First-principles data

Within PBE+D3(BJ), a (1 1 0)-oriented sphalerite-type CdSe surface (8.6 Å film) is found to have a calculated lowest direct bandgap of 1.424 eV. Measurements on bulk CdSe (zincblende, F-43m) find a band gap of 1.7 eV (300 K).
WMoO6 (Pmc21) was studied in LAK, where its calculated lowest direct bandgap equals 2.751 eV.
An ultrathin sheet of monoclinic SSe3W2 (Cm) (1 layer) was studied in optB86b-vdW, where its calculated lowest direct bandgap equals 1.671 eV.
Within HSE, the (11-20) surface of In3Ga2P2As3 (R3m) (6.2 Å film) is found to have a calculated lowest direct bandgap of 1.288 eV.
hexagonal SZn was studied in PBE+D3(BJ), where its calculated lowest direct bandgap equals 2.284 eV. Experiment gives it a band gap of 3.91 eV (2H, 2 K, gap at Gamma).
monoclinic Sb4Se3Te3 (Pm) was studied in HSE, where its calculated lowest direct bandgap equals 0.367 eV.
Within HSE, the (100) surface of GaAl4As5 (I-4) (4.5 Å film) (remark: doubtful: the step to a band edge, which was taken from another method's bands, may not hold here) is found to have a calculated lowest direct bandgap of 0.894 eV.
Within optB86b-vdW, a (0 1 0)-oriented monoclinic BaCClNS surface (P21/m) (9.1 Å film) is found to have a calculated lowest direct bandgap of 4.060 eV.
tetragonal HgK2O2 (I4/mmm) was studied in LDA, where its calculated lowest direct bandgap equals 2.161 eV.
a (1 1 0)-oriented zincblende GaN surface (11.1 Å film) was studied in HSE06@PBE, where its calculated lowest direct bandgap equals 2.836 eV. Experiment gives bulk GaN (cubic, F-43m) a band gap of 3.3 eV.
The (10-10) surface of K2Pb2Si2O7 (P-3) (14.9 Å film) was studied in HSE06+D3(BJ), where its calculated lowest direct bandgap equals 4.241 eV.
a (1 1 0)-oriented tetragonal ClFLi2 surface (P4/mmm) (7.1 Å film) was studied in LDA, where its calculated lowest direct bandgap equals 6.295 eV.